Computed values

Q: What does PET-OMat-S (machine-learned potential) give for Ir2RhAl3 (space group Cmmm)?
A: The formation energy is -1.0 eV per atom.